{"compound": "TiTaCo2Al4", "space_group": "Pmm2, no. 25", "system": "Mo_Ta defect, on 1 of 4 sublattice sites", "method": "r²SCAN", "lattice constant a [Å]": 2.885, "cell parameter along the b axis [Å]": 4.300, "unit-cell parameter c [Å]": 8.952, "mean dopant-site bond length (CN = 12) [Å]": 2.778, "lattice volume change on a per-atom basis [%]": -0.808}
{"compound": "Zr5Si3N", "space_group": "P6_3/mcm, no. 193", "method": "HSE06", "density of states within about 0.4 eV of the Fermi energy [states/eV per atom]": 0.327}
{"compound": "ordered Ba0.75Ca0.25Mg", "space_group": "P4/mmm, no. 123", "method": "PBEsol", "density of states within about 0.4 eV of the Fermi energy [states/eV per atom]": 0.942}
{"compound": "Pt2Pd", "space_group": "I4/mmm", "system": "(110) surface, 9.8 Å film", "method": "MS-B86bl", "WF [eV]": 5.33}
{"compound": "Ag2CuAl2", "space_group": "R3m", "system": "Pd substituting for Cu, 1 in 7", "method": "HSE06", "remark": "doubtful: it includes the strain energy of another functional's geometry", "energy of substitution [eV]": -1.35}
{"compound": "Ti5Pt4Pd(110) surface", "space_group": "P4/mmm, no. 123", "system": "3.9 Å thick layer", "method": "HSE06", "calculated bandgap [eV]": 0.00}
{"compound": "RbCl2F(010) surface", "space_group": "Cm, no. 8", "system": "9.2 Å thick layer", "method": "GAM", "calculated lowest direct bandgap [eV]": 2.792}
{"compound": "ordered ZnS0.25Se0.75(11-20) surface", "space_group": "P3m1, no. 156", "system": "9.8 Å thick layer", "method": "HISS", "ionization energy [eV]": 6.78}
{"compound": "Nb9Pd26Au", "space_group": "I4/mmm, no. 139", "method": "PBEsol", "density of states within about 0.4 eV of the Fermi energy [states/eV per atom]": 0.503}
{"compound": "VIrCuGa(110) surface", "space_group": "F-43m, no. 216", "system": "6.3 Å thick layer", "method": "PBEsol", "mean distance to the closest neighbouring atom [Å]": 2.483, "vertical distance between the film's topmost and bottommost nuclei [Å]": 4.631, "minimum nearest-neighbour distance [Å]": 2.439}
{"compound": "Zr5In(010) surface", "space_group": "Cmmm, no. 65", "system": "13.6 Å thick layer", "method": "LDA", "WF [eV]": 4.25}
{"compound": "MoPt3Ni3", "space_group": "P6_3/m, no. 176", "system": "Va_Ni^× defect, 28-atom supercell, elemental reference states", "method": "PET-OMat-S (machine-learned potential)", "formation enthalpy [eV]": 1.33}
{"compound": "Ta2Nb3VC3", "space_group": "P3m1, no. 156", "system": "Nb_Ta^× defect (site 2 of 2), 36 atoms/cell", "method": "r²SCAN", "mean outward displacement of first-shell atoms from the defect site [Å]": 0.010, "largest atomic shift in the host crystal [Å]": 0.010}
{"compound": "AlB2-type ZrB2", "space_group": "P6/mmm", "system": "Pb substituting for Zr, 1 in 8", "method": "SOGGA", "density of states within about 0.4 eV of the Fermi energy [states/eV per atom]": 0.153}
{"compound": "Nb3In", "space_group": "Pm-3n, no. 223", "system": "vanadium substitutional on In, on 1 of 8 sublattice sites", "method": "SevenNet-0 (machine-learned potential)", "energy of substitution [eV]": 0.23}
{"compound": "Sn3Si2CGe4", "space_group": "C2", "method": "PET-MAD-S 1.6 (machine-learned potential)", "bulk modulus [GPa]": 74}
{"compound": "Li3LaAs2(10-10) surface", "space_group": "P-3m1, no. 164", "system": "14.9 Å thick layer", "method": "PET-OMat-S (machine-learned potential)", "surface energy per unit area [J/m²]": 1.00}
{"compound": "Ag4GeSb3Te8", "space_group": "R-3m", "system": "Se substituting for Te (next to 3 Ag and 3 Sb), 1 in 16", "method": "HISS", "density of states within about 0.4 eV of the Fermi energy [states/eV per atom]": 0.208}
{"compound": "Al5N3As2", "space_group": "C2, no. 5", "method": "PET-MAD-S 1.6 (machine-learned potential)", "shear modulus (VRH average) [GPa]": 76.44, "Hill Young's modulus E_H [GPa]": 193.8, "maximum zone-centre phonon frequency ω_max of the modelled cell [cm^-1]": 622.6, "VRH Poisson's ratio": 0.268, "calculated Vickers hardness (empirical relation) [GPa]": 11.54, "polycrystalline longitudinal sound velocity [km s⁻¹]": 7.978}
{"compound": "Rb2CoNi2S4", "space_group": "Fmmm, no. 69", "method": "HSE06", "calculated maximum gap around the Fermi energy [eV]": 2.200, "calculated occupied-unoccupied gap [eV]": 2.200, "largest on-site spin moment [μB]": 1.083}
{"compound": "FeCo5Al6", "space_group": "Cmmm, no. 65", "method": "SevenNet-0 (machine-learned potential)", "shear modulus (VRH average) [GPa]": 79.31, "Hill Young's modulus E_H [GPa]": 209.4, "VRH Poisson's ratio": 0.320, "polycrystalline longitudinal sound velocity [km s⁻¹]": 7.017, "transverse elastic wave velocity in the polycrystal [km s⁻¹]": 3.608, "Debye characteristic temperature from elastic data [K]": 530.9}
{"compound": "Ag3AsS4(100) surface", "space_group": "Pmn2_1, no. 31", "system": "3.9 Å thick layer", "method": "r²SCAN", "calculated lowest direct bandgap [eV]": 1.849}
{"compound": "TaCoTe2", "space_group": "P2_1/c, no. 14", "system": "P_Te defect (5-fold site), on 1 of 16 sublattice sites", "method": "HSE06+D3(BJ)", "remark": "doubtful: the run may have ended in a false, metastable or unconverged electronic or spin state", "density of states within about 0.4 eV of the Fermi energy [states/eV per atom]": 0.355}
{"compound": "Au4Ag5", "space_group": "I4/mmm", "method": "r²SCAN", "enthalpy of formation [eV/atom]": -0.07}
{"compound": "Ba2HgAsSb(010) surface", "space_group": "P2_1/m, no. 11", "system": "14.1 Å thick layer", "method": "vdW-DF3-opt1", "electron affinity (EA) [eV]": 3.18}
{"compound": "Nb2Tl5S4Cl9", "space_group": "Immm, no. 71", "system": "Sn_Tl defect (6-fold site), on 1 of 10 sublattice sites", "method": "optB88-vdW", "calculated maximum gap around the Fermi energy [eV]": 1.226, "calculated occupied-unoccupied gap [eV]": 0.000}
{"compound": "ordered PtSe1.5Te0.5", "space_group": "C2/m, no. 12", "system": "two-dimensional structure, 3-layer stack", "method": "HSE06", "remark": "doubtful: this k-mesh is coarse for a metal", "ionization energy [eV]": 4.86}
{"compound": "A15 Nb3Sn", "space_group": "Pm-3n, no. 223", "system": "Sb_Nb defect, on 1 of 24 sublattice sites", "method": "r²SCAN", "energy of substitution [eV]": 0.41}
{"compound": "Ca2AsH", "space_group": "P4/nmm", "method": "r²SCAN", "reciprocal of the direction-averaged inverse hole effective mass [m₀]": 0.580}
{"compound": "CaHfIrGa", "space_group": "F-43m, no. 216", "method": "HSE06", "lattice constant a [Å]": 6.565, "ρ_calc [g/cm³]": 11.28, "mean distance to the closest neighbouring atom [Å]": 2.843, "avg. distance from Hf to its 8 NNs [Å]": 2.843}
{"compound": "Sr2HfBiO6", "space_group": "P21/c", "system": "(010) surface, 6.0 Å film", "method": "r²SCAN", "surface energy per unit area [J/m²]": 1.03}
{"compound": "Ta2CSb2", "space_group": "R-3m", "system": "sheet, 1 layer", "method": "optB88-vdW", "remark": "doubtful", "WF [eV]": 4.54}